{"formula": "ZrMgO3", "sg": "R3c", "xc": "r²SCAN's harmonic phonons, and in part a learned potential's expansion of a structure that it relaxed and DFT didn't", "zero-point renormalization of the band gap (r2SCAN phonons) [meV]": -765, "ΔEg(300 K) vs. the clamped-nuclei gap (r²SCAN phonons) [meV]": -891, "band gap temperature coefficient near 300 K (r2SCAN phonons) [meV/K]": -0.842}
{"formula": "AlMnSi", "sg": "I4mm", "xc": "r²SCAN's harmonic phonons, and in part a learned potential's expansion of a structure that it relaxed and DFT didn't", "zero-point renormalization of the band gap (r2SCAN phonons) [meV]": -93, "ΔEg(300 K) vs. the clamped-nuclei gap (r²SCAN phonons) [meV]": -125, "band gap temperature coefficient near 300 K (r2SCAN phonons) [meV/K]": -0.212}
{"formula": "AgAl3As2Se2", "sg": "P-4m2", "xc": "r²SCAN's harmonic phonons, and in part a learned potential's expansion of a structure that it relaxed and DFT didn't", "zero-point renormalization of the band gap (r2SCAN phonons) [meV]": -85, "ΔEg(300 K) vs. the clamped-nuclei gap (r²SCAN phonons) [meV]": -133, "band gap temperature coefficient near 300 K (r2SCAN phonons) [meV/K]": -0.304}
{"formula": "chalcopyrite SnZnP2", "xc": "r²SCAN's harmonic phonons, and in part a learned potential's expansion of a structure that it relaxed and DFT didn't", "zero-point renormalization of the band gap (r2SCAN phonons) [meV]": -75, "ΔEg(300 K) vs. the clamped-nuclei gap (r²SCAN phonons) [meV]": -151, "band gap temperature coefficient near 300 K (r2SCAN phonons) [meV/K]": -0.385}